DFT results

compound, symmetry, system, method, remark, result
SiClOC(CH3)(CHC(CH3)(O))(ads) on PtSi(011) with Si surface termination (axis convention b < a < c), -, -, RPBE//rev-vdW-DF2, the same calculation in rev-vdW-DF2 missed its lab check, "formation energy (against CH4(g), H2O(g), SiH4(g), HCl(g) and H2(g)) 4.06 eV"
breakdown of CH2C(C)O already adsorbed on platinum (111) into CH2CO* and adsorbed C, -, -, optB88-vdW//rev-vdW-DF2, the same calculation in rev-vdW-DF2 missed its lab check, activation barrier from the adsorbed reactant 0.73 eV
diamond cubic Si, Fd-3m, "S on Si's site next to interstitial F, in its lowest form at each charge", HSE06 hybrid DFT, -, transition level above the valence band top at a hydrostatic volume change of -1.5% (+1/0) 1.072 eV; transition level above the valence band top at a hydrostatic volume change of +1.5% (+1/0) 1.106 eV; transition level above the valence band top at -1% strain under uniaxial stress along [110] in the most favourable orientation (+1/0) 1.006 eV
Al(CH3)Cl* dissociation into AlCl* and CH3* on Rh(111), -, -, harmonic transition-state theory on rev-vdW-DF2, this method missed its lab check on barriers, "log10 of the forward rate constant in s⁻¹ (200 °C) 10.6; log10 of the forward rate constant in s⁻¹ (300 °C) 10.9; log10 of the forward rate constant in s⁻¹ (400 °C) 11.1; log10 of the backward rate constant in s⁻¹ (300 °C, per site at unit coverages) 10.0"
gas-phase dissociative electron attachment e⁻ + HfCp2(OH) → HfCp(OH)⁻ + Cp, -, -, r2SCAN-D4//ωB97X-D3(BJ), not checked against measurements, thermochemical threshold energy at 0 K 4.06 eV
rock-salt GaN co-doped with 4.17 at.% Ca and 4.17 at.% Hf (cation basis), -, "zero pressure, one Ga44Ca2Hf2N48 SQS", r2SCAN+rVV10, -, mean Bader charge of Ga 1.74 e; mean Bader charge of Hf 2.46 e; mean Bader charge of Ca 1.43 e; mean Bader charge of N -1.75 e
amorphous In-Ga-Zn-O (In:Ga:Zn = 1:4:1), -, "Ga atom (bonded to 4 O at 1.81 to 1.85 Å), defect-free, melt-quenched sample 2", r2SCAN with semicore states, such values missed their lab check; a learned potential made the glass, quadrupole coupling C_Q of ⁷¹Ga 16.1 MHz
"hexafluoroacetylacetone (enol) adsorbed on Si0.5Ge0.5(100)-(2×1), with one H on each dimer atom", -, "molecular adsorbate, areal density 0.82 nm⁻²", HSE06-D3//r2SCAN+rVV10, "not checked against measurements; one random arrangement of the alloy; at best metastable, as a reacted form is lower in r2SCAN+rVV10", adsorption energy (negative if bound) -0.39 eV
H-terminated GaN(000-1), -, "neutral C atom on N's site, 0.75 ML H coverage, 1.05 nm² surface cell", HSE06-D3(BJ)//r2SCAN+rVV10, r2SCAN+rVV10 missed its lab check; the polar slab has an unscreened field, segregation energy from the fifth atomic layer to the top atomic layer (a covered site) (negative if favourable) -0.65 eV; segregation energy from the fifth atomic layer to the top atomic layer (a threefold site) (negative if favourable) -1.01 eV; segregation energy from the fifth atomic layer to the third atomic layer (negative if favourable) -0.37 eV
amorphous In-Ga mixed oxide with a molar In-to-Ga ratio of 2:1, -, "O atom (bonded to 1 In and 2 Ga at 1.85 to 2.12 Å), defect-free, melt-quenched sample 1", r2SCAN meta-GGA, such values missed their lab check; a learned potential made the glass, quadrupole coupling C_Q of ¹⁷O 6.02 MHz; field-gradient asymmetry η 0.40
reaction Ti(CH3CH(CH3)O)4* → Ti(CH3CH(CH3)O)3(CH3C(CH3)O)* + H* on Si-terminated C49-TiSi2(021) (axes a < c < b), -, -, harmonic transition-state theory on r2SCAN+rVV10//rev-vdW-DF2, the same calculation in rev-vdW-DF2 missed its lab check on barriers, "log10 of the forward rate constant in s⁻¹ (200 °C) 1.3; log10 of the forward rate constant in s⁻¹ (300 °C) 3.3; log10 of the forward rate constant in s⁻¹ (400 °C) 4.8; log10 of the backward rate constant in s⁻¹ (300 °C, per site at unit coverages) -1.1; log10 of the reaction probability per collision from the gas (300 °C) -0.3"
amorphous In-Ga-Zn-O (In:Ga:Zn = 1:3:2), -, "H atom (neighbours Zn at 1.65 Å (which has 3 O), Zn at 1.69 Å (3 O); nearest O at 2.53 and 2.63 Å) at interstitial H (charge -1; as H on metal; nearest metals Zn at 1.7 Å, Zn at 1.7 Å, Zn at 2.4 Å, Zn at 3.1 Å and In at 3.1 Å)", r2SCAN meta-GGA, "such values missed their lab check, which had only other elements; a learned potential made the glass; usually not the lowest form at this charge", quadrupole coupling C_Q of ²H 0.084 MHz; field-gradient asymmetry η 0.11
amorphous Al2O3 with 7.2×10¹⁴ OH/cm², -, "tricarbonyl(cycloheptatriene)molybdenum adsorbed on a full inhibitor layer of ethanol (bound by EtOH + OH* → C2H5O* + H2O; 5.4 per nm²), less one molecule per cell,, supercell area 1.11 nm², p_gas = 10 Pa", transition-state theory on r2SCAN+rVV10, not checked against measurements; one patch of a glass that a learned potential made; the slab has a lower form; with estimated vibrations, "log10 of the equilibrium fractional coverage by the intact molecule, ignoring reactions (250 °C) -6.3"
amorphous InGaZnO4, -, "In atom (neighbours O at 2.04, 2.13, 2.19, 2.20 and 2.24 Å; nearest metal Ga at 3.13 Å; 2.39 Å from the defect) at an O vacancy (charge +1; the missing O was bonded to 1 In, 1 Ga and 2 Zn; nearest metals Ga at 1.9 Å, Zn at 2.3 Å, In at 2.4 Å, Zn at 2.4 Å and In at 3.6 Å)", r2SCAN meta-GGA, a learned potential made the glass; it may ionize in a larger cell; this form is never the stable one in HSE06, net s spin on the atom (in its PAW sphere) 0.006 electrons; net p spin on the atom (in its PAW sphere) 0.003 electrons; net d spin on the atom (in its PAW sphere) 0.003 electrons
pristine anatase TiO2(101), -, "ordered monolayer of the thiol C8H18S (R-SH → RS* + H*, R = octyl, H* on a surface anion)", BEEF-vdW on rev-vdW-DF2 geometries, "this kind of calculation missed its lab check; at one density or more, protons moved, so the layer isn't quite the equation's product", "packing density with the lowest energy per molecule (out of 2.58, 3.45 and 5.17) 2.58 molecules/nm²"
gaseous IrF3⁺, -, "doublet, cation of: iridium trifluoride", ωB97X-D3(BJ), a ground state's spin is unsure, Ir-F distance (center to ligand) 1.785 Å; F-Ir-F angle 120 degrees